Simulation summary

Crystal; Space group; Case; Method; Remark; Result; experiment
Sr2IrZn3Ga4; P-4m2; -; r2SCAN meta-GGA; metallic, and in good metals electrons carry most of the heat; "ratio of bulk modulus to shear modulus 2.04; compressional wave velocity 4.02 km s⁻¹; speed of sound (transverse waves) 2.19 km s⁻¹; mean sound velocity v_m 2.44 km s⁻¹; Debye temp. 268 K; minimum lattice thermal conductivity κ_min 0.64 W m-1 K-1"; -
YGe; Cmcm; -; r2SCAN meta-GGA; -; calculated E_g 0.00 eV; -
CdAs2; Pna2_1; -; r2SCAN+rVV10; -; "distance between nearest arsenic atoms 2.40 Å; first-neighbor distance r(Cd–As) 2.63 Å"; -
Ag3GaAl4; Pmn2_1; -; r2SCAN meta-GGA; -; "absorption cross section per unit volume of a small sphere in water from 400 to 700 nm 7.9 μm²/μm³; absorption cross section per unit volume of a small sphere in water from 700 to 1350 nm 2.2 μm²/μm³"; -
CsCu2F5; P2_1/c; -; r2SCAN+U; -; ΔH_f -2.20 eV/atom; -
KMgPuBr6; P-31c; -; r2SCAN+rVV10 shifted to the HSE06 gap; -; "n_o(589 nm) 1.73; refractive index n_c at 589 nm 1.70"; -
SrAg3F12; R-3c; -; HSE06 hybrid DFT; -; calculated energy gap for one spin direction 3.90 eV; -
FeTa2S6; Cm; -; r2SCAN+rVV10 shifted to the HSE06 gap; -; "long-wavelength refractive index 3.31; ε_∞ 11.0; refractive index at 589 nm 4.24; birefringence in the long-wavelength limit 0.626; 589 nm birefringence 1.362; direct absorption edge (α = 1 μm⁻¹) 2.16 eV"; -
MnAlO(PO4); P2_1/c; -; r2SCAN+U; -; "oxygen 2p occupation number per atom 5.2; occupied O 2p band center relative to the valence band maximum -4.20 eV"; -
Y4MgCr3O12; P-1; -; r2SCAN+U; -; "yttrium 4d occupation number per atom 1.2; occupied Y 4d band center relative to the valence band maximum -3.73 eV; chromium 3d occupation number per atom 4.0; occupied Cr 3d band center relative to the valence band maximum -2.72 eV; oxygen 2p occupation number per atom 5.0; occupied O 2p band center relative to the valence band maximum -3.21 eV"; -
Sn4S5; I4/m; -; r2SCAN+rVV10; -; "spectral width of the indefinite-permittivity range 0.00 eV; average interband contribution to Im(ε) in the 800–2500 nm range 11"; -
CsTlSn2Cl6; C2/c; 119Sn Mössbauer spectrum; r2SCAN+rVV10; -; "Sn Mössbauer isomer shift with respect to CaSnO3 or SnO2 3.45 mm/s; quadrupole splitting ΔE_Q of Sn 1.46 mm/s; V_zz(Sn) -17.5 ×10²¹ V/m²; Sn quadrupolar asymmetry parameter η_Q 0.14"; -
Y3Ag2Zn4; C2/m; -; r2SCAN meta-GGA; -; "Im ε_inter at ħω = 0.5 eV 85; Im ε_inter at ħω = 0.75 eV 51; Im ε_inter at ħω = 1 eV 28; Im ε_inter at ħω = 1.25 eV 19; Im ε_inter at ħω = 1.5 eV 16; Im ε_inter at ħω = 2 eV 8.6"; -
PbCuPuS3; P2_1/m; -; r2SCAN meta-GGA; -; "abs(m_spin) on Pu (SOC) 4.54 Bohr magnetons; net spin magnetisation including spin-orbit coupling 4.84 μB per formula unit"; -
Ti4Ir2N; Fd-3m; -; r2SCAN meta-GGA; -; volume per atom 13.9 Å3/atom; -
BiMgIn2O6; R3; -; r2SCAN shifted to the HSE06 gap; -; "long-wavelength refractive index 2.42; ε_∞ 5.88; refractive index at 589 nm 2.19; birefringence in the long-wavelength limit 0.232; 589 nm birefringence 0.439; direct absorption edge (α = 1 μm⁻¹) 1.17 eV"; -
Sr3BN3; P4/mmm; -; r2SCAN meta-GGA; -; "boron 2p occupation number per atom 1.6; occupied B 2p band center relative to the valence band maximum -4.82 eV; nitrogen 2p occupation number per atom 4.6; occupied N 2p band center relative to the valence band maximum -2.87 eV"; -
MnFeS2; P-4m2; -; r2SCAN+rVV10; -; "first-neighbor distance r(Fe–S) 2.35 Å; first-neighbor distance r(Mn–S) 2.35 Å"; -
MnRh3Zn2; Cmmm; -; r2SCAN meta-GGA; -; "shear modulus 85.8 GPa; Young's modulus E 224 GPa; Poisson's ratio ν 0.30; volumetric mass density 10.2 g cm⁻³; incompressibility K 189 GPa; universal anisotropy index A^U 0.80"; -
NbPd6Au; P4/mmm; -; r2SCAN meta-GGA; metallic, and in good metals electrons carry most of the heat; "ratio of bulk modulus to shear modulus 2.74; compressional wave velocity 4.74 km s⁻¹; speed of sound (transverse waves) 2.35 km s⁻¹; mean sound velocity v_m 2.63 km s⁻¹; Debye temp. 315 K; minimum lattice thermal conductivity κ_min 0.85 W m-1 K-1"; -
Cs2Sc2USe6; C2/m; -; r2SCAN+rVV10 shifted to the HSE06 gap; -; "calculated E_onset − E_g 0.02 eV; direct absorption edge (α = 10 μm⁻¹) 3.68 eV; direct absorption coefficient at 589 nm 0.00 per μm; photovoltaic efficiency limit of a 0.5 μm film from direct optical transitions 7.2 %"; -
RbCu(SeO4)2; C2/m; -; r2SCAN meta-GGA; -; "first-neighbor distance r(Se–O) 1.61 Å; first-neighbor distance r(Cu–O) 1.83 Å; first-neighbor distance r(Rb–O) 2.89 Å"; -
NiNb2O6; C2/m; -; r2SCAN+U; Some of its fitted couplings may be false, so none of these values can be relied on; "critical temperature for antiferromagnetic order 25 K; MFA critical temperature T_c 44 K; Curie–Weiss temperature -32 K; bandwidth of the spin-wave dispersion 13 meV; maximum magnon propagation speed 8.2 km s⁻¹; magnon velocity (minimum) 1.2 km s⁻¹"; NiNb2O6 (columbite, Pbcn): Néel temperature 5.7 K
YRh2IrC; P4/mmm; -; HSE06 hybrid DFT; -; calculated E_g 0.00 eV; -
SrLaO2I; Cmcm; -; r2SCAN+rVV10; -; "V_zz(I) -4.35 ×10²¹ V/m²; I quadrupolar asymmetry parameter η_Q 0.07; magnitude of the I quadrupole coupling constant 72.4 MHz; I NQR frequency ν_NQR (highest line) 21.7 MHz"; -
AgAlF5; Immm; -; r2SCAN meta-GGA; -; mean Ag spin moment together with the spin it induces in its surroundings 1 Bohr magnetons; -
NiRh4CuAl2; P4/mmm; -; r2SCAN meta-GGA; -; magnetic moment per atom 0.30 μ_B/atom; -
C8H7ClO; P2_12_12_1; -; r2SCAN+rVV10; -; "magnitude of the Cl quadrupole coupling constant 68.1 MHz; Cl NQR frequency ν_NQR (highest line) 34.1 MHz"; -
La2U2Se9; Pmma; -; r2SCAN+rVV10; -; "Re(ε) at 633 nm 4.7; ε_2 at 633 nm 5.4"; -
C6H6Cl2HgN2O; P-1; -; r2SCAN+rVV10; -; "V_zz(O) 20.0 ×10²¹ V/m²; O quadrupolar asymmetry parameter η_Q 0.69; magnitude of the O quadrupole coupling constant 12.4 MHz; O NQR frequency ν_NQR (highest line) 3.45 MHz"; -
Rb2CaPu3O12; P-1; -; r2SCAN+U; -; "rubidium 4p occupation number per atom 6.0; occupied Rb 4p band center relative to the valence band maximum -9.26 eV; plutonium 6d occupation number per atom 1.6; occupied Pu 6d band center relative to the valence band maximum -3.60 eV; plutonium 5f occupation number per atom 4.8; occupied Pu 5f band center relative to the valence band maximum -2.04 eV"; -
Cs4Cl3F; Cmmm; -; r2SCAN+rVV10; -; "formation energy relative to the convex hull 66 meV/atom; E_coh 3.41 eV/atom; volumetric mass density 3.64 g cm⁻³"; -